Computed values

Q: What does HSE06 with spin–orbit coupling give for free holes in vacancy-ordered double perovskite Cs2HfI6?
A: The highest power factor over relaxation time (with a coefficient of at least 100 microvolt per K, 300 K) is 19 ×10¹⁰ W/(m K² s).

Task: estimate the r²SCAN with spin–orbit coupling result for free holes in O7Sc3V (space group C2221).
Answer: highest power factor over relaxation time (300 K) 10 ×10¹⁰ W/(m K² s), highest power factor over relaxation time (600 K) 23 ×10¹⁰ W/(m K² s) and highest power factor over relaxation time (900 K) 30 ×10¹⁰ W/(m K² s)